Crystal  Space group  Theory  Result
triclinic SiAsS  P-1  r2SCANh  net magnetization 0.0 μB/atom
monoclinic Cu$_2$GaS$_3$  Cc  r2SCAN  D$_{calc}$ 4.46 g/cm3; energy relative to competing phases -4 meV atom⁻¹; cohesive energy E$_c$ 3.82 eV atom⁻¹; density of states at the Fermi level 0.50 per eV per atom
tetragonal Zr$_4$AlGe$_7$  I-4m2  r2SCAN  net magnetization 0.0 μB/atom
rhombohedral ordered Mg$_{0.5}$Cd$_{0.5}$Te$_{0.5}$Se$_{0.5}$  R3m  HSE06  theoretical bandgap 1.8 eV